Compound	Space group	Method	Result
Fe2CoPd5	Pbam	DFT (r2SCAN)	d_NN(Fe–Pd) 2.61 Å; d_NN(Co–Pd) 2.64 Å
AgNbS2	P63/mmc	DFT (r2SCAN)	wavelength of the dip in R(λ) 490 nm; reflectance at the dip 25 %
HfTi2Zn	P4/mmm	DFT (r2SCAN)	reflectance at a wavelength of 450 nm 49 %; reflectance at a wavelength of 550 nm 57 %; reflectance at a wavelength of 633 nm 60 %; reflectance at a wavelength of 650 nm 61 %
C10H6O6	C2/c	r2SCAN with spin–orbit coupling	valence-band spin-splitting energy 0.00 meV; linear spin-splitting coefficient for holes 0.00 eV Å; energy separation of the spin-split conduction bands 0.00 meV; conduction-band spin-splitting coefficient α 0.00 eV Å
Zr3N2	P-3m1	DFT (r2SCAN)	absorption cross section per unit volume of a small sphere in water from 400 to 700 nm 20 μm²/μm³; absorption cross section per unit volume of a small sphere in water from 700 to 1350 nm 5.4 μm²/μm³
Yb2MgS4	Fd-3m	DFT (r2SCAN)	S NQCC (absolute value) 2.07 MHz; highest S NQR frequency 1.04 MHz
Nb14VGa	P4/mmm	DFT (r2SCAN)	mean Bader basin volume V_Bader of Nb 17.8 Å3; mean Bader basin volume V_Bader of V 13.7 Å3; mean Bader basin volume V_Bader of Ga 18.7 Å3
Bi3O2Se3	I4/mmm	r2SCAN+rVV10	m* of holes parallel to the (001) plane 0.73 m_0
ScMgAl	P63/mmc	DFT (r2SCAN)	average QTAIM charge of Sc 1.23 e; average QTAIM charge of Mg 1.44 e; average QTAIM charge of Al -2.67 e
LiGa(SeO4)2	C2/m	DFT (r2SCAN)	energy separation between the two highest valence bands 0.29 eV
Cm2SeCl4	C2/c	hybrid DFT (HSE06)	theoretical smallest direct gap 4.24 eV; theoretical band gap including spin-orbit coupling 3.83 eV
Mg4IrPd3	P4/mmm	DFT (r2SCAN)	lightness in the CIE L*a*b* color space 82; CIELAB red-green coordinate a* 3; CIELAB b* 5; colour coordinate C* (CIELAB) 6
Li3CoCr3O8	R-3m	r2SCAN+U	hull distance 52 meV atom⁻¹; ρ 4.39 g/cc
Sc2Ir5Ge	Pbam	DFT (r2SCAN)	imaginary part of the interband dielectric function at 3 eV 24; imaginary part of the interband dielectric function at 5 eV 12
MgSb2	Immm	r2SCAN+rVV10	reflectance at a wavelength of 450 nm 65 %; reflectance at a wavelength of 550 nm 63 %; reflectance at a wavelength of 633 nm 64 %; reflectance at a wavelength of 650 nm 64 %
Ca2Pt3Ge	R-3m	DFT (r2SCAN)	mean Bader basin volume V_Bader of Ca 12.7 Å3; mean Bader basin volume V_Bader of Pt 23.0 Å3; mean Bader basin volume V_Bader of Ge 16.4 Å3